compound; symmetry; system; method; remark; result
hydroxylated monoclinic HfO2(-111), with 2.3 terminal OH and 2.3 bridging OH per nm²; -; "surface Hf atom (bonded to 6 O and H; 1.7 Å below the adsorbate-free surface's top heavy atom; one of 2 alike) beside intact adsorbed SiH2(NMe2)2, coverage 0.76 per nm²"; r2SCAN ΔSCF on r2SCAN+rVV10 geometries; "its lab check passed, but had no case like this; a bond of the surface opens; less sure for a transition metal in a compound"; "ΔBE(Hf 4f7/2) vs. the substrate peak -0.02 eV; Hf 4f7/2 XPS shift due to initial-state effects, measured from the substrate's own peak -0.07 eV; final-state contribution to the Hf 4f7/2 core-level shift relative to the substrate peak 0.05 eV"
amorphous In2O3; -; "O atom (neighbours In at 2.11 Å (which has 5 O), In at 2.14 Å (6 O), In at 2.18 Å (5 O); 3.76 Å from the defect) at an O vacancy with one H 2.5 Å away (charge -1; as H on metal; the missing O was bonded to 3 In; the metals nearest to the vacant site are In at 1.7 Å, In at 2.0 Å, In at 2.5 Å, In at 3.3 Å and In at 4.0 Å)"; HSE06 ΔSCF on r2SCAN geometries; "not checked against measurements; a learned potential made the glass; it may ionize in a larger cell; metals trap two of the electrons, and in HSE06 such forms are almost never as stable as charge +1; without the cell's charged background, about 0.2 eV higher per unit of positive charge"; O 1s chemical shift in binding energy, referenced to the average of all O sites in the defect-free film -0.54 eV
(111)-oriented TiN with one NH on every N site of the next growth layer; -; B atom (bonded to 3 Cl, and to N of the surface) of intact adsorbed BCl3, θ = 1.08 nm⁻²; r2SCAN ΔSCF on r2SCAN+rVV10 geometries; "not checked against measurements; an idealized termination"; "EB(B 1s) + Φ(adsorbate-free surface) − EB(B 1s of B bonded to 3 Cl in gas-phase BCl3) -5.06 eV; initial-state B 1s binding energy shift (vs. B bound to 3 Cl in gaseous BCl3, work function of the adsorbate-free surface added) -2.85 eV; final-state (FS) term of the B 1s CLS (ref. B bound to 3 Cl in BCl3 gas, adsorbate-free surface WF added) -2.21 eV"
rocksalt SrO with 4 Sr replaced by Mg in a supercell of 16 formula units; -; P1, one SQS, σij = 0, pseudocubic frame with a ≤ b ≤ c; r2SCAN+rVV10; "not checked against measurements; includes local shifts around the defects"; "mean polar off-centring of strontium along the a axis 0.030 Å; average b-axis polar displacement of strontium atoms 0.070 Å; average Sr polar off-centering along c 0.032 Å; P_ionic from formal oxidation states 14.0 μC cm⁻²"
the aqueous oxidation of the In-P bond of InCl2(H2O)-PH2 (a cluster model of InP) by Br2; -; 3 further explicit waters, etchant at 1 mol/L, multistep oxidation; ωB97M-V/SMD//B3LYP-D4; "this method missed its lab check; no saddle was found, so a constrained structure stands in for it; includes the metal's uptake of water; the metal may hold too few waters"; relative Gibbs free energy of TS1 vs. separated reactants (P–Br formation with Br–Br cleavage, 25 °C) 17.8 kJ mol⁻¹
HCOO on C6H6-precovered Mo(110) (1.7 C6H6/nm²); -; slab area 1.75 × 10⁻¹⁴ cm² per cell; optB88-vdW//rev-vdW-DF2; "the same calculation in rev-vdW-DF2 missed its lab check on clean surfaces; the clean surface's cell may differ in width"; shift in adsorption energy vs. the clean surface (positive if weaker) -0.04 eV
α-quartz silica; P3221, trigonal; S_O-Al_Si associate, charge +2, spin 1/2, about C1 symmetry, nucleus: O with 1 S at 1.58 Å and 1 Si at 1.74 Å, 1.58 Å from the atom with the most spin; HSE06; -; integrated p spin density inside the atomic PAW sphere 0.138 electrons
amorphous In-Ga-Zn oxide (In:Ga:Zn = 2:3:1); -; "Ga atom (with a share of the trapped electrons; neighbours O at 1.88, 1.91 and 1.95 Å; nearest metal In at 2.65 Å; 1.81 Å from the defect) at an O vacancy (charge 0; the missing O was bonded to 1 In and 2 Ga; nearest metals In at 1.3 Å, Ga at 1.8 Å, Ga at 2.4 Å, In at 3.3 Å and Zn at 3.5 Å)"; r2SCAN; "not checked against measurements; a learned potential made the glass; with the core hole its sign may differ"; "initial-state ΔBE(Ga 1s) vs. the Ga mean in the defect-free film 0.11 eV; initial-state ΔBE(Ga 1s) vs. the same atom without the defect 0.15 eV"
titanium monosilicide; Pnma, orthorhombic; Ti randomly substituted for Si, defects on 6.2 out of 100 sites in the crystal or 12% of silicon positions, ferromagnetic start, no atomic motion, orientational average, majority and minority spins conducting in parallel; r2SCAN + Kubo-Greenwood on PBEsol geometries; "spin mixing could raise it; may be somewhat high, as the method gives the perfect crystal a resistivity too; the host has few or slow carriers, so it may be off severalfold; some moments ended antiparallel, which may not be the lowest order; this functional tends to overestimate metals' moments; relaxed without spin"; "ρ_res 168 micro-ohm cm; concentration-normalised residual resistivity of the defects 27 μΩ cm per % of sites"
4H-silicon carbide; -; Mg_Si-B_Si associate, 4H polytype, charge 0, C1 symmetry, local vibrational mode: the 2nd highest of 3, in a phonon gap; r2SCAN; "its lab check passed, but had no case like this; the ground state's spin is unsure"; "ω_harm 674 cm-1; mode wavenumber in the harmonic approximation (defect B as B-10 rather than B-11) 680 cm-1"
a-Na2Si2O5; -; reaction Na-O + NH3 → Na-NH2 + H-O of one molecule with one Na-O bond, at one 2.2 Å bond picked for a low transition state and for a low product, with the attacked Na bonded to 3 O, and the leaving O to 1 Si and 2 Na at angles of 87° and 145° to the bond, in the product; r2SCAN+rVV10; "a learned potential made the glass; other bonds change too"; "r(Na_attacked–O_leaving) 4.70 Å; distance between the attacked Na and the N of the molecule 2.38 Å; distance between the N of the molecule and the transferred H 4.33 Å; distance of the transferred hydrogen atom from the leaving oxygen atom 0.98 Å"
reaction MoH2Cp2* → MoHCp2* + H* on Si-terminated tetragonal MoSi2(112) precovered with 4.8 I per nm²; -; slab area 1.65 × 10⁻¹⁴ cm² per cell; harmonic transition-state theory on rev-vdW-DF2; "this method missed its lab check on clean surfaces' barriers; the surface itself rearranges; the layer rearranges into a higher form than its reference, and a lower one may exist; any barrier to entering the layer is left out; may be too fast, as any rise to the separated fragments isn't counted"; common logarithm of the reaction probability per surface collision from the gas phase at 300 °C, layer blocking not included -2.5
Ru(10-10) with 4.4 F/nm² on the terrace; -; etch step *RuF4 + *F → RuF5(g) (the Ru is an adatom, and takes F from the terrace), periodic surface cell, 0.92 nm² in area; RPBE//r2SCAN+rVV10; "not checked against measurements; a structure isn't fully relaxed; its electronic state is in doubt; other bonds change too; r2SCAN+rVV10's magnetism here may be an artefact; the open-shell product is less sure"; "reaction energy with the separated products as the final state 3.56 eV; desorption energy of the product molecule 3.37 eV; negative of the adsorption energy of the gaseous product in its most stable adsorbed form found 3.32 eV"
the reaction SiH3N(CH3)2* → N(CH3)2* + SiH3* on Ru/Si-terminated CsCl-type RuSi(110) precovered with 12.3 O per nm²; -; 0.97 nm² cell; rev-vdW-DF2; "this method missed its lab check on clean surfaces' barriers; the surface itself rearranges; counts from the reactant's rearranged layer; the top may be too high, as its layer is in a higher form than the reactant's; the search may have missed a lower arrangement of the layer; may include a further rebuilding of the surface"; TS energy vs. gas-phase reactant 1.54 eV
tungsten on the gallium site near the interface of a-HfO2 on a-InGa3Zn2O8; -; 4-coordinated site (all O) in amorphous InGa3Zn2O8, 0.9 Å away from interface 2; TASK; "one site in one model; includes a wider rearrangement of the stack"; disproportionation energy U_eff for 2 D^q → D^(q+1) + D^(q−1), q = +1 -0.41 eV
ZrSiO4; I41/amd; F on O's site next to F on O's site, charge +1, spin 1/2, about C2 symmetry, nucleus: O with 1 Si at 1.61 Å and 2 Zr at 2.14 to 2.20 Å, 2.14 Å from the atom with the most spin, mean of 2 alike; HSE06; "this charge is never the stable one; the sign means little, as η is near 1"; "e²qQ/h for ¹⁷O -2.85 MHz; ηQ 0.98"
(-111) crystal plane of beta-phase ZrF4, as a surface; -; reaction Zr(C2H5)4* → Zr vacancy + Zr(C2H5)4(g) at a top Zr atom (originally bonded to 6 F), periodic surface cell, 1.80 nm² in area; r2SCAN+rVV10; not checked against measurements; etch product desorption energy 1.55 eV
gaseous H2NO; -; name: aminoxyl radical; G0W0@ωB97X-D3(BJ)//ωB97X-D3(BJ); not checked against measurements; "EB of occupied level 7 (numbered from the HOMO, degenerate levels grouped) 17.1 eV; EB of occupied level 8 (numbered from the HOMO, degenerate levels grouped) 19.5 eV; EB of occupied level 9 (numbered from the HOMO, degenerate levels grouped) 24.9 eV; EB of occupied level 10 (numbered from the HOMO, degenerate levels grouped) 25.8 eV; EB of occupied level 11 (numbered from the HOMO, degenerate levels grouped) 33.5 eV; EB of occupied level 12 (numbered from the HOMO, degenerate levels grouped) 34.5 eV"
amorphous InZnO_x (In/Zn = 1/3); -; "O atom (bonded to 1 In and 3 Zn; 3.69 Å from the defect) at interstitial H (charge +1; as a hydroxyl; nearest metals Zn at 2.4 Å, Zn at 2.4 Å, Zn at 2.5 Å, Zn at 2.5 Å and In at 3.0 Å)"; r2SCAN; "not checked against measurements; a learned potential made the glass; includes a lasting rearrangement of the glass; without the cell's charged background, about 0.2 eV higher per unit of positive charge; with the core hole its sign may differ"; "initial-state ΔBE(O 1s) vs. the O mean in the defect-free film -0.12 eV; initial-state ΔBE(O 1s) vs. the same atom without the defect 0.03 eV"
BP (F-43m) with 6.25% of the B atoms replaced by Ge (2.7×10²¹ cm⁻³); -; periodic neutral impurities, r2SCAN lattice of the undoped host, spin-orbit coupling neglected; HSE06 on r2SCAN geometries; not checked against measurements; rms electron–impurity matrix element times supercell volume at momentum transfer 1.39 Å⁻¹, 0.10 eV from the band edge 87 eV Å³
breaking of the Y-O bond in a cluster model of Y2O3, YF2(H2O)-OY(OH)2(H2O), on reaction with F⁻ in the aqueous phase; -; 1 M etchant, 3 more waters treated explicitly, bond from the metal to the incoming group forms first; r2SCAN-D4/SMD//B3LYP-D4; "this method missed its lab check; the metal has fewer neighbors than in many solids, so may react far more easily than its film; the metal may hold too few waters; ωB97M-V's barriers on metals are below measured ones; forms with a further bridge, which can be much lower, were left out"; "Gibbs free energy barrier at 25 °C (largest rise from the reactants or any preceding minimum) 36.5 kJ mol⁻¹; log10 of the reaction rate per bond in 1/s from the Eyring equation at 25 °C with 1 M etchant 6.4"
amorphous GaZnO_x (Ga/Zn = 5/1); -; "O atom (bonded to 3 Ga; 3.21 Å from the defect) at an O vacancy (charge +2; the missing O was bonded to 3 Ga; nearest metals Ga at 1.7 Å, Ga at 2.4 Å, Ga at 2.7 Å, Ga at 2.9 Å and Ga at 3.2 Å)"; HSE06 on r2SCAN geometries; "such values missed their lab check; a learned potential made the glass"; C_Q(¹⁷O) 5.18 MHz
aqueous cleavage of the Sn-O bond of Sn(CH3)2(OH)-OSn(OH)2CH3 (a cluster model of a tin-oxo resist) by F⁻; -; 1 M etchant, 3 more waters treated explicitly, bond from the metal to the incoming group forms first; ωB97M-V/C-PCM//B3LYP-D4; "this method missed its lab check; rough, as its top isn't a saddle; the metal has fewer neighbors than in many solids, so may react far more easily than its film; the metal may hold too few waters; ωB97M-V's barriers on metals are below measured ones; forms with a further bridge, which can be much lower, were left out"; "Gibbs free energy barrier at 25 °C (largest rise from the reactants or any preceding minimum) 36.1 kJ mol⁻¹; log10 of the reaction rate per bond in 1/s from the Eyring equation at 25 °C with 1 M etchant 6.5"
clean W(110); -; "N atom (bonded to 2 C and Sn; one of 2 alike) of intact adsorbed Sn(NMe2)4, θ = 0.88 nm⁻²"; PBEsol ΔSCF on r2SCAN+rVV10 geometries; "not checked against measurements; at best metastable, as a reacted form is lower"; N 1s BE shift vs. N bonded to 2 C and Sn in Sn(NMe2)4(g) (WF of adsorbate-free surface added) -0.90 eV
reactant complex of the gas-phase abstraction Ru(MeCp)2 + NH2 → Ru(cyclo[C(CH2)CHCHCHCH])(MeCp) + NH3; -; multiplicity: doublet; r2SCAN-D4//ωB97X-D3(BJ); not checked against measurements; relative enthalpy at 298 K (vs. separated reactants) -8.5 kJ mol⁻¹
wurtzite GaN; P63mc; Ge on Ga's site next to Li on Ga's site, charge 0, spin 1/2, about Cs symmetry, nucleus: Ga with 4 N at 1.93 to 1.96 Å, 1.94 Å from the atom with the most spin, mean of 2 alike; r2SCAN on HSE06 geometries; -; "CQ(⁶⁹Ga) 14.7 MHz; spin density integrated over the atom's Voronoi cell -0.007 electrons"
hexagonal La2O3; P-3m1; Ge on La's site next to Ge on La's site, charge -1, spin 1/2, about C1 symmetry, nucleus: O with 1 Ge at 1.82 Å and 3 La at 2.51 to 2.74 Å, 1.82 Å from the atom with the most spin; HSE06; this charge is never the stable one; "isotropic hyperfine parameter a for ¹⁷O -51.5 MHz; electron–nuclear dipolar coupling constant T for ¹⁷O (A∥ = A_iso + 2T) -18.0 MHz; e²qQ/h for ¹⁷O -5.36 MHz; ηQ 0.12; spin density integrated over the atom's Voronoi cell 0.107 electrons; net s-electron spin within the atom's projector augmented-wave sphere 0.006 electrons"
In-Ga-Zn oxide (amorphous, 2:1:2 metal atomic ratio); -; "In atom (bonded to 5 O; 3.92 Å from the defect) at an O vacancy holding one H (charge +1; as H on metal; the missing O was bonded to 2 In and 1 Zn; nearest metals In at 2.1 Å, Zn at 2.5 Å, Zn at 2.6 Å, In at 2.7 Å and Zn at 3.2 Å)"; HSE06 on r2SCAN geometries; "such values missed their lab check, which had only other elements; a learned potential made the glass"; ¹¹⁵In C_Q 282 MHz
the gas-phase protolysis In(CH3)3 + HBr → In(CH3)2Br + CH4; -; -; transition-state theory with Eckart tunneling on PBE0-D3(BJ)//ωB97X-D3(BJ); the same calculation in ωB97M-V missed its lab check on rates; "base-10 logarithm of the limiting high-pressure rate constant k∞ in cm³ molecule⁻¹ s⁻¹ at 100 °C -12.8; base-10 logarithm of the limiting high-pressure rate constant k∞ in cm³ molecule⁻¹ s⁻¹ at 200 °C -12.9; base-10 logarithm of the limiting high-pressure rate constant k∞ in cm³ molecule⁻¹ s⁻¹ at 300 °C -12.9; base-10 logarithm of the limiting high-pressure rate constant k∞ in cm³ molecule⁻¹ s⁻¹ at 400 °C -12.9"
a-ZnSnO3; -; reaction Zn-O + NH3 → Zn-NH2 + H-O of one molecule with one Zn-O bond, reactant state with adjacent molecule, typical Zn–O bond 1.91 Å, attacked Zn with 4 O, leaving O bonded to 2 Zn and 1 Sn, angles to the bond 103° and 117°; r2SCAN+rVV10; "a learned potential made the glass; other bonds change too"; "r(Zn_attacked–O_leaving) 3.89 Å; distance between the attacked Zn and the N of the molecule 2.00 Å; distance between the N of the molecule and the transferred H 1.05 Å; distance of the transferred hydrogen atom from the leaving oxygen atom 1.59 Å"
gaseous CH3F; -; name: fluoromethane; binary-encounter-Bethe (BEB) theory on G0W0 levels//ωB97X-D3(BJ); not checked against measurements; "total cross section for ionization by electron impact at 15 eV 0.131 Å²; total cross section for ionization by electron impact at 20 eV 0.758 Å²; total cross section for ionization by electron impact at 30 eV 2.10 Å²; total cross section for ionization by electron impact at 50 eV 3.47 Å²; total cross section for ionization by electron impact at 70 eV 3.96 Å²; total cross section for ionization by electron impact at 100 eV 4.10 Å²"
transition state of the gas-phase protolysis Ti(N(CH3)2)4 + CH3CH(CH3)OH → Ti(CH3CH(CH3)O)(N(CH3)2)3 + HN(CH3)2; -; S = 0 pathway; ωB97X-D3(BJ); -; "r(Ti–N) for the bond being broken 2.10 Å; Mayer bond order for the Ti-N bond being cleaved 0.70; r(H–O) for the bond being broken 1.10 Å; Mayer bond order for the H-O bond being cleaved 0.62; distance between the Ti and O atoms of the bond being made 2.19 Å; MBO(Ti···O) for the bond being formed 0.41"